IrCo$_{5}$ (Cmmm) by MACE-MPA-0 (machine-learned potential) (remark: without LO-TO splitting) → highest Γ-point phonon frequency 222 cm⁻¹